DFT results

Q: What does DFT-r2SCAN give for Ir3Ti2Zr (P4/mmm)?
A: The shear modulus is 86.2 GPa, the Young's modulus is 229 GPa, the Poisson ratio is 0.33, the density is 13.4 g/cm³, the hydrostatic bulk modulus is 225 GPa and the universal anisotropy index is 0.02.

Q: What does DFT-r2SCAN give for Ga3IrZr3Ge2 (P-62m)?
A: The shear modulus is 24.7 GPa, the Young's modulus is 69.8 GPa, the Poisson ratio is 0.42, the density is 8.74 g/cm³, the hydrostatic bulk modulus is 137 GPa and the universal anisotropy index is 4.8.

Task: estimate the DFT-r2SCAN result for Ca3B4H12O3 (Cmc21).
Answer: shear modulus 24.5 GPa, Young's modulus 63.1 GPa, Poisson ratio 0.29, density 1.77 g/cm³, hydrostatic bulk modulus 49.8 GPa and universal anisotropy index 0.08

Q: What does DFT-r2SCAN give for Mg2Zn3Sn (P63/mmc)?
A: The shear modulus is 27.0 GPa, the Young's modulus is 69.7 GPa, the Poisson ratio is 0.29, the density is 5.21 g/cm³, the hydrostatic bulk modulus is 52.1 GPa and the universal anisotropy index is 1.4.

Task: estimate the DFT-r2SCAN result for ScIr2Ga (P4/mmm).
Answer: shear modulus 75.9 GPa, Young's modulus 203 GPa, Poisson ratio 0.34, density 13.8 g/cm³, hydrostatic bulk modulus 207 GPa and universal anisotropy index 1.4

Task: estimate the r²SCAN+rVV10 result for Sc6CoBr10 (P-1).
Answer: shear modulus 20.3 GPa, Young's modulus 49.4 GPa, Poisson ratio 0.22, density 4.24 g/cm³, hydrostatic bulk modulus 28.4 GPa and universal anisotropy index 0.33

Task: estimate the r²SCAN+rVV10 result for La8P3Te3S (R-3m).
Answer: shear modulus 34.5 GPa, Young's modulus 87.5 GPa, Poisson ratio 0.27, density 5.68 g/cm³, hydrostatic bulk modulus 63.1 GPa and universal anisotropy index 1.6

Task: estimate the DFT-r2SCAN result for Ni6MgP4 (P-6m2).
Answer: shear modulus 58.5 GPa, Young's modulus 158 GPa, Poisson ratio 0.35, density 6.41 g/cm³, hydrostatic bulk modulus 181 GPa and universal anisotropy index 0.09

Task: estimate the DFT-r2SCAN result for BaCuO2 (Cmcm).
Answer: shear modulus 36.5 GPa, Young's modulus 96.3 GPa, Poisson ratio 0.32, density 5.87 g/cm³, hydrostatic bulk modulus 83.5 GPa and universal anisotropy index 0.97
Experiment gives BaCuO2 (Im-3m) a bulk modulus of 114 GPa.

Task: estimate the r²SCAN+rVV10 result for C16H20Cl2CuN8O6 (P-1).
Answer: shear modulus 9.9 GPa, Young's modulus 25.3 GPa, Poisson ratio 0.28, density 1.90 g/cm³, hydrostatic bulk modulus 17.1 GPa and universal anisotropy index 3.8

Task: estimate the DFT-r2SCAN result for Ni2LaBaGe4 (Amm2).
Answer: shear modulus 46.9 GPa, Young's modulus 118 GPa, Poisson ratio 0.26, density 6.94 g/cm³, hydrostatic bulk modulus 81.6 GPa and universal anisotropy index 0.30

Q: What does DFT-r2SCAN give for ScGaO3 (C2/c)?
A: The shear modulus is 69.9 GPa, the Young's modulus is 184 GPa, the Poisson ratio is 0.32, the density is 4.60 g/cm³, the hydrostatic bulk modulus is 166 GPa and the universal anisotropy index is 0.31.

Q: What does DFT-r2SCAN give for In2Au8Mg (Immm)?
A: The shear modulus is 18.4 GPa, the Young's modulus is 52.4 GPa, the Poisson ratio is 0.42, the density is 14.6 g/cm³, the hydrostatic bulk modulus is 115 GPa and the universal anisotropy index is 1.0.

Task: estimate the DFT-r2SCAN result for AlCo10B3 (Fm-3m).
Answer: shear modulus 82.4 GPa, Young's modulus 220 GPa, Poisson ratio 0.34, density 7.79 g/cm³, hydrostatic bulk modulus 223 GPa and universal anisotropy index 0.31

Q: What does DFT-r2SCAN give for NiCoFeV (Pmmm)?
A: The shear modulus is 111 GPa, the Young's modulus is 278 GPa, the Poisson ratio is 0.25, the density is 8.25 g/cm³, the hydrostatic bulk modulus is 182 GPa and the universal anisotropy index is 1.2.

Task: estimate the r²SCAN+rVV10 result for Sn2Ba3As4 (P21/c).
Answer: shear modulus 24.1 GPa, Young's modulus 60.2 GPa, Poisson ratio 0.25, density 5.34 g/cm³, hydrostatic bulk modulus 39.9 GPa and universal anisotropy index 1.1

Q: What does DFT-r2SCAN give for InNbNi2 (Fm-3m)?
A: The shear modulus is 57.9 GPa, the Young's modulus is 157 GPa, the Poisson ratio is 0.36, the density is 9.33 g/cm³, the hydrostatic bulk modulus is 183 GPa and the universal anisotropy index is 1.3.

Task: estimate the DFT-r2SCAN result for Zn6Au5La3 (Immm).
Answer: shear modulus 26.9 GPa, Young's modulus 73.5 GPa, Poisson ratio 0.37, density 10.6 g/cm³, hydrostatic bulk modulus 92.4 GPa and universal anisotropy index 0.59

Q: What does DFT-r2SCAN give for ringwoodite (Mg2SiO4)?
A: The shear modulus is 129 GPa, the Young's modulus is 316 GPa, the Poisson ratio is 0.23, the density is 3.57 g/cm³, the hydrostatic bulk modulus is 191 GPa and the universal anisotropy index is 0.05.
Experimentally, it has a shear modulus of 119 GPa (ringwoodite), a density of 3.559 g/cm³ (γ, ringwoodite, spinel, 298 K) and a bulk modulus of 182.6 GPa (spinel, isothermal). Experimentally, Mg2SiO4 (forsterite, Pnma) has a Poisson's ratio of 0.24. Experimentally, Mg2SiO4 (orthorhombic, Pnma) has a Young's modulus of 201 GPa (293 K, polycrystal average from single-crystal data).

Q: What does DFT-r2SCAN give for Mg3Zn4Ga4 (Immm)?
A: The shear modulus is 21.9 GPa, the Young's modulus is 58.8 GPa, the Poisson ratio is 0.34, the density is 5.35 g/cm³, the hydrostatic bulk modulus is 57.2 GPa and the universal anisotropy index is 2.1.

Task: estimate the DFT-r2SCAN result for In9Y2Ca (P4/mmm).
Answer: shear modulus 27.0 GPa, Young's modulus 69.4 GPa, Poisson ratio 0.28, density 6.97 g/cm³, hydrostatic bulk modulus 53.6 GPa and universal anisotropy index 0.05

Task: estimate the DFT-r2SCAN result for ScTaO4 (C2/c).
Answer: shear modulus 69.3 GPa, Young's modulus 183 GPa, Poisson ratio 0.32, density 7.29 g/cm³, hydrostatic bulk modulus 163 GPa and universal anisotropy index 1.4

Q: What does DFT-r2SCAN give for Mg3CuAg2In3 (P-62m)?
A: The shear modulus is 28.4 GPa, the Young's modulus is 74.7 GPa, the Poisson ratio is 0.31, the density is 6.60 g/cm³, the hydrostatic bulk modulus is 65.0 GPa and the universal anisotropy index is 0.52.

Task: estimate the DFT-r2SCAN result for AlNi12V3 (P-6m2).
Answer: shear modulus 103 GPa, Young's modulus 269 GPa, Poisson ratio 0.30, density 8.43 g/cm³, hydrostatic bulk modulus 228 GPa and universal anisotropy index 0.17